Calculated properties

1. Cmcm ZrSi$_{2}$ (001) grown on Pm-3m NdCd (110): r2SCAN+rVV10 work of interfacial separation 2.18 J/m2, minimum atom–atom distance between film and substrate 2.60 Å, contact potential difference (CPD) 1.01 eV
2. amorphous Si0.9Ba0.1O1.38N0.35 on GaN: r2SCAN with hybrid band edges (remark: a learned potential made the glass) valence band offset of GaN with respect to Si$_{0.9}$Ba$_{0.1}$O$_{1.38}$N$_{0.35}$ 0.363 eV
3. Pmc2$_{1}$ InGaN$_{2}$ (010) [wurtzite (10-10)]/Cmc2$_{1}$ Ag$_{2}$GeS$_{3}$ (010): r2SCAN+rVV10 with HSE06 band edges valence band offset of InGaN$_{2}$ with respect to Ag$_{2}$GeS$_{3}$ -0.07 eV, conduction band offset of InGaN$_{2}$ with respect to Ag$_{2}$GeS$_{3}$ -0.09 eV
4. interface between Li (110) and BaO-terminated BaZrO$_{3}$ (001): r2SCAN+rVV10 separation between the metal and substrate slabs 2.62 Å